Simulation summary

| Crystal | Space group | Case | Functional | V/N [Å³/atom] |
|---|---|---|---|---|
| berndtite (tin(IV) sulfide) | P-3m1 | - | PET-MAD-S 1.6+D3(BJ) (machine-learned potential) | 23 |
| C3Ge2Pb | P3m1 | -2.25% axial strain in the [0001] direction | r²SCAN | 14 |